HSE06 ΔSCF on r²SCAN+rVV10 geometries gives a surface O atom (bonded to Ga and In, and to Ga of the adsorbate; 0.1 Å below the adsorbate-free surface's top heavy atom) beside intact adsorbed GaMe3 on InGaZnO4 (amorphous, bare surface) (coverage 0.86 × 10¹⁴ cm⁻²) (remark: its lab check passed, but had no case like this; one small patch, and a learned potential made the glass; at best metastable, as a reacted form is lower) an O 1s BE (vs. E_vac of the adsorbate-free surface, one-point calibration to experiment) of 536.20 eV and an O 1s CLS relative to the substrate component of 0.16 eV. ωB97M-V//ωB97X-D3(BJ) predicts that gaseous SiF2(NiPr2) (name: (diisopropylamido)difluorosilicon) has a change in cation energy upon geometry optimization from the neutral structure of -1.20 eV and an anion energy change on optimisation from the neutral molecule's geometry of -0.90 eV.